Formula & Symmetry & Case & Functional & Remark & Result \\
\hline
RuGaO4 & - & film with its surfaces parallel to the (001) planes, ~8 Å slab cut parallel to the {101} planes of the tetragonal parent structure & v2-sregTM & - & density of states within about 0.2 eV of the Fermi level 0.278 states/eV per atom; spin polarisation near the Fermi level -58.22 %; largest spin moment on one atom 1.244 μB \\
Sn2HgBi2 & P-1 & (100) surface plane, 8.8 Å slab & HSE12 & doubtful & density of states within about 0.2 eV of the Fermi level 0.332 states/eV per atom \\
ordered GeS1.5Se0.5 & - & atomically thin sheet & HSE06 & - & electron affinity 5.5 eV \\
ZrAu2Al2 & P4/nmm & (100) surface plane, 6.1 Å slab & r2SCAN & - & mean distance to the nearest neighbour 2.616 Å; distance between the film's outermost nuclei 4.875 Å; shortest distance between two atoms 2.516 Å \\